## gas-phase dissociation GeCl3(OMe)⁺ → GeCl3⁺ + OCH3
ωB97M-V//ωB97X-D3(BJ) results
remark: not checked against measurements
dissociation energy at 0 K: 1.81 eV

## gas-phase fragmentation of AsOCl2⁺ to Cl⁺ and neutral AsOCl
ωB97M-V//ωB97X-D3(BJ) results
remark: not checked against measurements
dissociation energy at 0 K: 4.62 eV

## gas-phase dissociation InF3(PMe3)⁻ → InF3⁻ + PMe3
ωB97M-V//ωB97X-D3(BJ) results
remark: not checked against measurements
dissociation energy at 0 K: 0.19 eV

## bond cleavage in isolated TaO(OH)2⁻ giving TaO(OH) + OH⁻
ωB97M-V//ωB97X-D3(BJ) results
remark: not checked against measurements; spin-contaminated
dissociation energy at 0 K: 4.96 eV

## gas-phase dissociation CF3CF=CHF⁻ → CHFCFCF2 + F⁻, parent molecule: (Z)-1,2,3,3,3-pentafluoropropene
ωB97M-V//ωB97X-D3(BJ) results
remark: not checked against measurements; the ion is twisted about the double bond; the ion is at best metastable
dissociation energy at 0 K: 1.66 eV

## MnOBr2⁻(g) → MnBr2(g) + O⁻(g)
ωB97M-V//ωB97X-D3(BJ) results
remark: not checked against measurements; unsure, as CCSD(T) disagrees; spin-contaminated
dissociation energy at 0 K: 4.41 eV

## gas-phase dissociation WOCl4(AsH3)⁺ (in loosely held pieces) → WCl4(AsH3) + O⁺
ωB97M-V//ωB97X-D3(BJ) results
remark: not checked against measurements; DFT may falsely share the charge between the ion's pieces
dissociation energy at 0 K: 10.08 eV

## gas-phase dissociation SnH(OMe)3⁻ → SnH(OMe)2 + OCH3⁻
ωB97M-V//ωB97X-D3(BJ) results
remark: not checked against measurements
dissociation energy at 0 K: 2.45 eV

## gas-phase dissociation MoCl5(AsH3)⁺ (in loosely held pieces) → MoCl5⁺ + AsH3
ωB97M-V//ωB97X-D3(BJ) results
remark: not checked against measurements
dissociation energy at 0 K: 1.95 eV

## WF3Cl2⁻(g) → WF2Cl2(g) + F⁻(g)
ωB97M-V//ωB97X-D3(BJ) results
remark: not checked against measurements
dissociation energy at 0 K: 4.51 eV

## gas-phase dissociation NbF4(NHMe)⁻ → NbF3(NHMe) + F⁻
ωB97M-V//ωB97X-D3(BJ) results
remark: not checked against measurements
dissociation energy at 0 K: 3.68 eV

## ZnCl(NC4H8)⁻(g) → Zn(NC4H8)(g) + Cl⁻(g), ligand: pyrrolidino
ωB97M-V//ωB97X-D3(BJ) results
remark: not checked against measurements
dissociation energy at 0 K: 1.61 eV

## gas-phase fragmentation of MoBr2(CO)3⁺ to Br⁺ and neutral MoBr(CO)3
ωB97M-V//ωB97X-D3(BJ) results
remark: not checked against measurements
dissociation energy at 0 K: 6.18 eV

## bond cleavage in isolated SnF2(OH)2⁻ giving SnF2(OH) + OH⁻
ωB97M-V//ωB97X-D3(BJ) results
remark: not checked against measurements
dissociation energy at 0 K: 3.70 eV

## gas-phase fragmentation of the LuI2⁻ anion to LuI⁻ and atomic iodine
ωB97M-V//ωB97X-D3(BJ) results
remark: not checked against measurements; includes a large, rough spin-orbit shift
dissociation energy at 0 K: 4.63 eV

## gas-phase dissociation SnCl2(OMe2)⁻ (in loosely held pieces) → SnCl(OMe2)⁻ (as loosely held pieces) + Cl
ωB97M-V//ωB97X-D3(BJ) results
remark: not checked against measurements
dissociation energy at 0 K: 4.23 eV